DFT results

We ran r2SCAN meta-GGA on a (11-23)-oriented surface of Zr<sub>3</sub>N in R-3c, No. 167 and found that its r2SCAN E<sub>ads</sub>(H<sub>2</sub>O, molecular) is -1.10 eV.